When O-vacancy defect near the interface of an amorphous ZrO2 film on amorphous Al2O3 (at a depth of 0.3 Å in amorphous Al2O3 from interface 2, with 1 Al and 2 Zr nearest neighbors) is calculated with r2SCAN meta-GGA (remark: one site in one model; the defect moves or rebonds away from this site; not converged with the cell's size; a lower structure may be missing; the same calculation in HSE06 missed its lab check), the +2/0 CTL referenced to the VBM of amorphous ZrO2 is 3.90 eV.